With HSE06-D3(BJ)//r2SCAN+rVV10, we obtain for the reaction In-O-H* + ZrCl4 → In-O-ZrCl3* + HCl (next cycle's ligand exchange; following O-H* + InMe3 → O-InMe2* + CH4 and then O-InMe2* + H2O → O-InMe(OH)* + CH4 and then O-InMe(OH)* + H2O → O-In(OH)2* + CH4; the grafted In is bonded to one O and one OH of the surface) on SiO2(101) (α-cristobalite, 4.9 single silanols/nm²) (1.63 nm² cell) (remark: the starting surface has a lower form) a computed E_LUMO − E_HOMO of the thin slab before the step (surface states counted) of 6.17 eV, a highest occupied level of the slab relative to the vacuum level before the reaction of -8.52 eV, a lowest unoccupied orbital energy of the unreacted slab on the vacuum scale of -2.35 eV, a computed thin-slab band gap including surface states at the transition state of 5.18 eV, a computed final-state band gap E_g of the thin slab (with surface states, without any gas-phase product) of 5.27 eV and a slab HOMO energy vs. vacuum after reaction (any gas-phase product removed) of -8.54 eV.